Simulation summary

## In$_4$LuS$_8$Sc (space group C2/m, No. 12), ε$_{biax}$ = -1% in the (010) plane
r2SCAN results
lattice constant a: 13.43 Å
lattice constant b: 7.823 Å
lattice constant c: 7.717 Å
density: 4.678 g/cm³
mean distance to the nearest neighbour: 2.578 Å
shortest distance from S to its first shell of neighbours: 2.536 Å

## Cs2TeCl4Br2 (space group I4/mmm)
r2SCAN results
lattice constant a: 7.660 Å
lattice constant c: 10.59 Å
density: 3.714 g/cm³
mean distance to the nearest neighbour: 2.869 Å
mean distance from Br to its nearest neighbour: 2.719 Å

## Co$_2$Mg$_6$Ni$_3$Rh (space group Immm, No. 71), ε$_{biax}$ = -1% in the (001) plane
r2SCAN results
lattice constant a: 4.222 Å
lattice constant b: 5.972 Å
lattice constant c: 12.87 Å
density: 5.553 g/cm³
mean distance to the nearest neighbour: 2.581 Å
shortest distance from Mg to its first shell of neighbours: 2.572 Å

## ordered Hg$_{0.75}$Zn$_{0.25}$S (space group P$\bar{4}$3m, No. 215)
r2SCAN results
lattice constant a: 5.787 Å
density: 6.814 g/cm³
mean distance to the nearest neighbour: 2.429 Å

## Ag$_3$Pt (space group Pm$\bar{3}$m, No. 221), under 8 GPa pressure
r2SCAN results
lattice constant a: 3.984 Å
density: 13.62 g/cm³
mean distance to the nearest neighbour: 2.817 Å
shortest distance from Pt to its first shell of neighbours: 2.817 Å
longest distance from Pt to its first shell of neighbours: 2.817 Å
change in volume: -4.956 %

## FeNb$_5$ (space group P4/mmm, No. 123), ε$_{biax}$ = +1.6% in the (001) plane
r2SCAN results
lattice constant a: 3.294 Å
lattice constant c: 9.521 Å
density: 8.362 g/cm³
mean distance to the nearest neighbour: 2.804 Å
shortest distance from Fe to its first shell of neighbours: 2.760 Å
longest distance from Fe to its first shell of neighbours: 2.760 Å

## Br$_2$Cl$_4$InLiNa$_2$ (space group P1, No. 1), -1.6% strain applied along the [100] axis
r2SCAN results
lattice constant a: 6.606 Å
lattice constant b: 6.734 Å
lattice constant c: 7.694 Å
density: 2.958 g/cm³
mean distance to the nearest neighbour: 2.593 Å
shortest distance from Br to its first shell of neighbours: 2.638 Å

## Au$_2$CrO$_2$ (space group P$\bar{3}$m1, No. 164), ε$_{biax}$ = -0.5% in the (0001) plane
r2SCAN results
lattice constant a: 2.912 Å
lattice constant c: 8.849 Å
density: 12.22 g/cm³
mean distance to the nearest neighbour: 2.081 Å
shortest distance from O to its first shell of neighbours: 1.955 Å
longest distance from O to its first shell of neighbours: 1.955 Å

## rhombohedral lanthanum gallate (space group R$\bar{3}$c, No. 167), under 5 GPa pressure
r2SCAN results
lattice constant a: 5.495 Å
lattice constant c: 13.24 Å
density: 7.387 g/cm³
mean distance to the nearest neighbour: 2.051 Å
shortest distance from O to its first shell of neighbours: 1.961 Å
longest distance from O to its first shell of neighbours: 1.961 Å
lab value: LaGaO3 (perovskite, Pnma) at ambient pressure: density = 7.208 g/cm³ (from unit-cell volume); LaGaO3 (trigonal, R-3c) at ambient pressure: a = 5.543, c = 13.437 Å

## As$_2$In$_5$NP$_2$ (space group R3m, No. 160), ε$_{biax}$ = -0.8% in the (0001) plane
r2SCAN results
lattice constant a: 4.078 Å
lattice constant c: 50.81 Å
density: 5.446 g/cm³
mean distance to the nearest neighbour: 2.455 Å
shortest distance from As to its first shell of neighbours: 2.573 Å
longest distance from As to its first shell of neighbours: 2.628 Å

## BeS$_2$Zn (space group R3m, No. 160), ε$_{biax}$ = +0.8% in the (0001) plane
r2SCAN results
lattice constant a: 3.659 Å
lattice constant c: 17.80 Å
density: 3.344 g/cm³
mean distance to the nearest neighbour: 2.169 Å
shortest distance from Zn to its first shell of neighbours: 2.289 Å
longest distance from Zn to its first shell of neighbours: 2.319 Å

## Ag$_2$Au$_3$Sr (space group P6/mmm, No. 191)
r2SCAN results
lattice constant a: 5.671 Å
lattice constant c: 4.596 Å
density: 11.60 g/cm³
mean distance to the nearest neighbour: 2.897 Å

## Ba$_2$MgO$_3$ (space group Immm, No. 71)
HSE06 results
remark: doubtful: two programs disagree under PBEsol
lattice constant a: 3.465 Å
lattice constant b: 5.216 Å
mean distance from the Mg site to its 6 nearest neighbours: 2.371 Å

## GeO$_8$SiSn$_2$ (space group Cmmm, No. 65)
r2SCAN results
lattice constant a: 6.340 Å
lattice constant b: 6.475 Å
lattice constant c: 5.992 Å
density: 6.293 g/cm³
mean distance to the nearest neighbour: 1.858 Å

## BrCaCl$_5$MgTl$_2$ (space group P1, No. 1), under 4 GPa pressure
PBEsol results
lattice constant a: 6.779 Å
lattice constant b: 6.779 Å
lattice constant c: 7.111 Å
density: 5.025 g/cm³
mean distance to the nearest neighbour: 2.591 Å
shortest distance from Ca to its first shell of neighbours: 2.591 Å

## CaO$_4$Ru (space group I4$_1$/a, No. 88), ε$_{biax}$ = +1% in the (001) plane
HSE06 results
lattice constant a: 5.257 Å
lattice constant c: 11.48 Å
density: 4.293 g/cm³
mean distance to the nearest neighbour: 1.880 Å
shortest distance from O to its first shell of neighbours: 1.761 Å
longest distance from O to its first shell of neighbours: 1.761 Å